Simulation summary

We ran r²SCAN-L on Ti$_2$GeN in R-3m and found that its volume is 13.1 Å^3/atom.
We ran PET-OMAD-S (machine-learned potential) on HfZrN2 in C2/m (-0.5% biaxial strain in the (001) plane) and found that its strain-induced change in total energy is 0.825 meV per atom and its half-trace of the in-plane stress tensor (compression negative) is -2.296 GPa.